| formula | functional | remark | formation energy relative to Ta(s), CH4(g), HF(g) and H2(g) [eV] |
|---|---|---|---|
| Ta(CH3)F4(ads) on Al3Ta(110) with Al termination | optB88-vdW//rev-vdW-DF2 | the same calculation in rev-vdW-DF2 missed its lab check; some starts fell apart, so it may be short-lived | -5.99 |